Computed values

| compound | space group | system | theory | remark | result |
|---|---|---|---|---|---|
| a-SiOCN (11 at.% H, Si40O40N18C10H14 supercell) | - | reaction Si-N + H2 → Si-H + H-N of one molecule with one Si-N bond, reaction at the bond whose TS lies lowest of those examined | r2SCAN on r2SCAN+rVV10 geometries | barely checked against measurements; the glass is a bond-switching model; probably about 0.2 eV too low, to judge by coupled cluster on molecules | barrier to reaction from the molecule's energetically most favourable state beside the bond 1.90 eV |
| Si atom adsorbed on Si–V-terminated C40-VSi2(0001) | - | unreconstructed surface | RPBE | not checked against measurements; uses lower magnetic states in which it wasn't relaxed; this ideal face wouldn't be stable in equilibrium | effective formation energy for the stoichiometric composition of the bulk at 300 °C, relative to that bulk 0.13 eV |
| O vacancy near an interface of the HfO2/SiO2/Si(001) stack | - | 2.7 Å into the amorphous SiO2 from interface 2, the first interface of SiO2 with HfO2, at a site bonded to 2 Si | r²SCAN | one site in one model; shallow levels aren't counted | Fermi-level-independent charge state within the band gap of Si 0.00 e |
| amorphous SiO2 with 4.1 OH/nm² | - | reaction C5H13O2Si* + H* → C3H8 + C2H6O2Si* at a full inhibitor layer of trimethoxy(propyl)silane (bound by Si(nPr)(OMe)3 + H* → SiC5H13O2* + CH4O; 2.8 per nm²), simulation cell cross-section 1.45 nm² | transition-state theory on HSE06-D3(BJ)//r2SCAN+rVV10 | r2SCAN+rVV10 missed its lab check on layers' densities and losses; a higher saddle may lie on the way; one patch of a glass that a learned potential made; the slab has a lower form | Arrhenius activation energy of the forward reaction at 250 °C 2.56 eV; log10 of the forward rate constant in s⁻¹ at 250 °C -12.1; log10(k_rev/s⁻¹) at 250 °C -21.4 |
| monoclinic boron carbide (B4C) | Cm | Zn in an interstitial position | DD-RSH-CAM | a lower state may be missing; this method missed its lab check | highest stable defect charge state 2 e; minimum stable charge state -2 e |
| pair of neutral Cl and Y atoms in vacuum | - | lowest electronic state found, positive when Y carries the partial positive charge | scalar-relativistic r2SCAN | - | dipole moment μ at an interatomic distance of 0.5 Å 1.93 D; dipole moment μ at an interatomic distance of 0.6 Å 2.60 D; dipole moment μ at an interatomic distance of 0.7 Å 2.25 D; dipole moment μ at an interatomic distance of 0.8 Å 1.61 D; dipole moment μ at an interatomic distance of 0.9 Å 1.26 D; dipole moment μ at an interatomic distance of 1 Å 1.18 D |
| surface reaction SiClI* → SiI* + Cl* on the Si-terminated IrSi(011) surface (axes b < a < c) | - | - | harmonic transition-state theory on rev-vdW-DF2 | this method missed its lab check on barriers; an adsorbate has partly split | log10 of the backward rate constant in site⁻¹ s⁻¹ at 300 °C and unit coverages 8.6 |
| an O vacancy holding one H in amorphous InGaZnO4 | - | charge -1, with H bonded to Ga at 1.60 Å, Ga at 2.12 Å, and 2.47 Å from the nearest O | r²SCAN | a learned potential made the glass; this method's wavenumbers just missed their lab check | wavenumber of the stiffest harmonic H mode 1729 cm⁻¹; Bader charge of the hydrogen atom -0.47 e |
| a-Si3N4 with an areal density of 4.3 per nm² for NH2 and 4.3 per nm² for NH | - | reaction N-H* + APTES → N-Si(OEt)2(C3H8N)* + EtOH (APTES = (3-aminopropyl)triethoxysilane), simulation cell cross-section 1.16 nm² | r2SCAN+rVV10 | its edge-sharing tetrahedra may be unusually reactive; one patch of a glass that a learned potential made; the slab has a lower form | r(Si–N) for the bond formed, product structure 1.72 Å |
| gas-phase reaction SeH2 → SeH + H | - | - | CCSD(T)//PBE0-D3(BJ) | - | bond dissociation enthalpy (BDE) at 298 K 328.1 kJ/mol |
| wurtzite GaN with Zn on 8.33% of the cation sites and Zr on 8.33% of the cation sites | - | (0001) film at 0% biaxial strain, one quasi-random Ga40Zn4Zr4N48 cell | r²SCAN | not checked against measurements | cell parameter a 3.231 Å; c-axis lattice constant 5.205 Å |
| R3m InGaZnO4 with 25% of the Zn atoms replaced by Nb (3.1×10²¹ cm⁻³) | - | crystal with separate Ga and Zn layers, neutral dopants in a periodic supercell, undoped r2SCAN lattice parameters, without SOC | TASK on r2SCAN geometries | not checked against measurements; the valence band edge is ill-defined | shift on doping of the fourth-lowest level into which the valence band edge splits (majority spin) -0.558 eV; spectral weight of the fourth-lowest level into which the valence band edge splits (majority spin) 35 %; shift on doping of the fifth-lowest level into which the valence band edge splits (majority spin) 5.450 eV; spectral weight of the fifth-lowest level into which the valence band edge splits (majority spin) 16 % |
| bare Cu(111) | - | Si atom (in ClH2Si; bonded to 2 H and Cl, and to 3 Cu of the surface) of the adsorbed product of the step SiH2Cl2 → SiH2Cl* + Cl*, coverage 1.14 per nm² | r2SCAN on r2SCAN+rVV10 geometries | the product may have lower forms | Si Bader charge (ground state) 1.84 e; atoms-in-molecules (AIM) charge on Si with the core vacancy present and its charge counted 0.92 e; screening electrons gained by the adsorbate with the core hole (Bader count, which overstates charge transfer) 1.04 |
| clean AlN (10-10) | - | reaction InCH3(g) → InCH3* (adsorption of a growth species), periodic surface cell, 1.23 nm² | HSE06-D3(BJ)//r2SCAN+rVV10 | not checked against measurements | adsorption energy E_ad (more negative means stronger binding) -2.29 eV |
| reaction OsO2F(g) + e⁻ → OsO2⁺(g) + F⁻(g) + e⁻ | - | - | r2SCAN-D4//ωB97X-D3(BJ) | not checked against measurements | thermochemical threshold at 0 K 11.72 eV |
| amorphous GaZnO_x (Ga/Zn = 2/1) | - | H atom (neighbours Ga at 1.58 Å (which has 3 O), Ga at 1.86 Å (4 O); nearest O at 2.42 and 2.44 Å) at interstitial H (charge -1; as H on metal; nearest metals Ga at 1.6 Å, Ga at 1.9 Å, Ga at 2.6 Å, Zn at 2.7 Å and Zn at 3.2 Å) | r²SCAN | such values missed their lab check, which had only other elements; a learned potential made the glass; usually not the lowest form at this charge | ²H NMR quadrupolar coupling parameter C_Q 0.085 MHz; asymmetry parameter of the nuclear quadrupole interaction 0.25 |
| gas-phase dissociative ionization e⁻ + GeMe3(SiMe3) → GeMe2(SiMe3)⁺ + CH3 + 2 e⁻ | - | - | B2GP-PLYP-D3(BJ)//ωB97X-D3(BJ) | not checked against measurements | thermochemical threshold at 0 K 9.24 eV |
| wurtzite ZnO doped with 75% Mg on the cation sites | - | zero stress, single Mg36Zn12O48 SQS, homogeneous polarization switching via the nonpolar h-BN-like phase | GGA-PBEsol | the same calculation in r2SCAN+rVV10 missed its lab check; real films switch at far lower fields | intrinsic E_c from the steepest slope of the path (forward) 11.2 MV/cm; E_c (intrinsic, max. path slope, backward) 11.3 MV/cm |
| Si at the (10-13)[1-210] symmetric tilt grain boundary in hcp Ru | - | sitting substitutionally on Ru positions, solute excess counted as 2.25 solute atoms per nm² | r²SCAN | - | nearest-neighbour Si–Ru spacing (minimum) 2.43 Å; q_Bader(Si solute) 0.46 e; additional expansion perpendicular to the boundary plane vs. the clean boundary -0.04 Å |
| amorphous InGaO_x (In/Ga = 1/1) | - | O atom (bonded to 2 In and 1 Ga; 2.95 Å from the defect) at an O vacancy (charge 0; the missing O was bonded to 2 In and 1 Ga; nearest metals Ga at 1.5 Å, In at 1.7 Å, In at 2.7 Å, Ga at 3.1 Å and Ga at 3.2 Å) | r²SCAN | such values missed their lab check; a learned potential made the glass | ¹⁷O quadrupole coupling constant (C_Q) 5.36 MHz; asymmetry parameter of the nuclear quadrupole interaction 0.08 |
| the reaction cyclo[CCH2CH2CHCHCHCH2CH]* → cyclo[CCCH2CH2CHCHCHCH2]* + H* on Al/Ir-terminated IrAl(110) | - | - | rev-vdW-DF2 | - | C-H bond length in the transition state (breaking bond) 1.42 Å; rigid-slab imaginary frequency at the first-order saddle point, given as a positive number 659 cm⁻¹; net QTAIM charge on the adsorbate in the transition state -0.88 e; ZPE correction to the forward barrier -0.07 eV |
| twin boundary on the (21-33) plane of hcp Zr | - | - | r²SCAN | this method missed its lab check; may depend on the cell's size | grain boundary energy (γ_gb) 0.67 J m⁻²; excess volume per area, ΔV/A 0.15 Å |
| gas-phase dissociative electron attachment e⁻ + SiMe(OH) → Si(OH)⁻ + CH3 | - | - | r2SCAN-D4//ωB97X-D3(BJ) | not checked against measurements | thermochemical threshold at 0 K 2.35 eV |
| transfer of (CH3)3CNH from adsorbed Mo((CH3)3CNH)(NH3) to the Mo/N-terminated β-Mo2N(001) surface to leave adsorbed Mo(NH3) | - | - | rev-vdW-DF2 | this method puts whole depositions too far uphill | reaction energy relative to isolated adsorbed species, without coadsorbate interactions 0.25 eV |